Computed values

Crystal & System & Functional & Remark & Areal density of N(film)–W(electrode) contacts [per nm²] & Shortest N(film)–W(electrode) distance [Å] & Mean contact distance between the film's nitrogen and the electrode's tungsten atoms [Å] & Areal density of Al(film)–W(electrode) contacts [per nm²] & Shortest Al(film)–W(electrode) distance [Å] & Mean contact distance between the film's aluminum and the electrode's tungsten atoms [Å] \\
\hline
shorted wurtzite-Al$_{0.67}$Sc$_{0.33}$N (0001) capacitor with W(110) as the lower and Al(111) as the upper electrode & 8 cation planes thick, ordered alloy with zigzag chains of the rarer cation, bcc W and fcc Al strained to fit the film, abrupt single-domain model, polarized away from the top interface, at the interface that the polarization points toward & r2SCAN+rVV10 & not checked against measurements; an electrode reconstructed & 1.2 & 2.75 & 2.75 & 16.9 & 2.76 & 2.98 \\